DFT results

| Compound | Space group | Functional | Bulk modulus [GPa] |
|---|---|---|---|
| Pd2B | Pnnm, No. 58 | DFT (r2SCAN) | 185 |
| NiCoSi4 | P4/mmm, No. 123 | DFT (r2SCAN) | 189 |
| AlTa12 | R-3m, No. 166 | DFT (r2SCAN) | 194 |
| Th3Rh7Be2 | Cmmm | DFT (r2SCAN) | 157 |